Calculated properties

Na2PtF6 (Fm-3m)
functional: HSE06
computed VBM–CBM gap: 4.85 eV